compound & symmetry & method & remark & lattice thermal conductivity along the a axis at room temperature from the Boltzmann transport equation with r2SCAN+U [W/m·K] & b-axis κL at room temperature from the phonon BTE with r2SCAN+U [W/m·K] & r²SCAN+U Boltzmann transport lattice thermal conductivity κ_lat along [001] at room temperature [W/m·K] & largest principal value of the r2SCAN+U BTE lattice thermal conductivity tensor at room temperature [W/m·K] & κl,avg (300 K, isotopically pure, BTE, r²SCAN+U) [W/m·K] \\
\hline
NbNiLiO4 & P4322 & r²SCAN+U & without scattering by spins & 4.84 & 4.84 & 5.10 & 5.10 & 4.95 \\